We ran r²SCAN ΔSCF on r²SCAN+rVV10 geometries on an As atom (bonded to 4 Ta of the surface) of reacted AsH3 (split into As (on Ta) and 3 × H (on Ta)) on clean Ta(110) surface (θ = 0.81 nm⁻²) (remark: its lab check passed, but had no case like this; its calibration, in a metal, may not carry over; other products may be lower) and found that its core-level As 3d5/2 binding energy (from the Fermi level, calibrated to one measured line) is 39.66 eV.

We ran r²SCAN ΔSCF on r²SCAN+rVV10 geometries on a surface As atom (bonded to 3 Ga, and to Si of the adsorbate; 0.3 Å below the adsorbate-free surface's top heavy atom) beside the adsorbed product of the step SiH3(NiPr2) → SiH3* + NiPr2* on clean GaAs(110) (θ = 0.74 nm⁻²) (remark: its lab check passed, but had no case like this; its calibration, in a metal, may not carry over; the product may have lower forms) and found that its core-level As 3d5/2 binding energy (from the vacuum level of the adsorbate-free surface, calibrated to one measured line) is 46.02 eV.